First-principles data

CrAs₂ (chromium diarsenide) (P6₃/mmc); HSE06 (remark: without LO-TO splitting); highest phonon wavenumber at q = 0 (without LO–TO splitting): 432 cm-1
TaRu3Ge2 (P4/mmm), -1.6% uniaxial strain along [001]; PET-OMat-S (machine-learned potential) (remark: without LO-TO splitting); highest phonon wavenumber at q = 0 (without LO–TO splitting): 250 cm-1
AlGaP₂ (C2/m), pressurized to 1 GPa; PBEsol (remark: without LO-TO splitting); highest phonon wavenumber at q = 0 (without LO–TO splitting): 470 cm-1
H₆MnNa₃ (R3̄); HSE06 (remark: without LO-TO splitting); highest phonon wavenumber at q = 0 (without LO–TO splitting): 1761 cm-1
NaMgAu2In2 (P-3m1); PBEsol (remark: without LO-TO splitting); highest phonon wavenumber at q = 0 (without LO–TO splitting): 235 cm-1
CMgY₃ (Pm3̄m), constrained to the MgY₃O lattice; HSE06 (remark: without LO-TO splitting); highest phonon wavenumber at q = 0 (without LO–TO splitting): 268 cm-1
BeSe₃TeZn₃ (Pmm2); HSE06 (remark: without LO-TO splitting); highest phonon wavenumber at q = 0 (without LO–TO splitting): 493 cm-1
HgInNiRh (F4̄3m); WC (remark: without LO-TO splitting); highest phonon wavenumber at q = 0 (without LO–TO splitting): 187 cm-1